- Ba2HgBi2 (Ibam): DFT (PBE) (remark: doubtful: it includes the strain energy of another functional's geometry) E_f -0.72 eV/atom
- Zn3CdTeSe3 (R3m): PET-OMAD-S (machine-learned potential) E_f -0.56 eV/atom
- Co2PtNiSi4 (#6): DFT (PBEsol) E_f -0.67 eV/atom
- SnO2 (P42/nmc): DFT (PBE) E_f -1.46 eV/atom; vs lab value: SnO2 (tetragonal, P42/mnm): formation enthalpy -577.6 kJ/mol (298.15 K)
- δ-Ni2Al3: vdW-DF-C09 (remark: doubtful: it includes the strain energy of another functional's geometry) E_f -0.60 eV/atom; vs lab value: formation enthalpy -0.58542 eV/atom (298 K)
- Al8N2As4SbP (Fmm2): DFT (PBEsol) E_f -0.42 eV/atom
- Ag3Au3In2 (#25): DFT (PBEsol) E_f -0.01 eV/atom
- scandium aluminate (#161): DFT (PBE) E_f -3.20 eV/atom
- LiGaTaS4 (#74): DFT (PBEsol) E_f -0.95 eV/atom
- ordered Al0.2In0.4Ga0.4P0.6As0.4 (#8): PBE+D3(BJ) (remark: doubtful: it includes the strain energy of another functional's geometry) E_f -0.29 eV/atom
- ordered W0.5Mo0.5Se2 (#6): r2SCAN+rVV10 (remark: doubtful: it includes the strain energy of another functional's geometry) E_f -0.67 eV/atom
- TiSnSe4 (C2/m), sheet, 1 layer: vdW-DF-cx (remark: doubtful: it includes the strain energy of another functional's geometry) E_f -0.62 eV/atom
- ordered WTaS1.5Te2.5 (#156): rVV10 E_f -0.36 eV/atom
- TiSnSSe3 (#6): PBE+D3(BJ) E_f -0.74 eV/atom
- ordered InP0.25As0.5Sb0.25 (#25): DFT-LDA E_f -0.17 eV/atom
- BiSbSe3 (#160), two-dimensional crystal, layer number N = 1: DFT-LDA (remark: doubtful: it includes the strain energy of another functional's geometry) E_f -0.25 eV/atom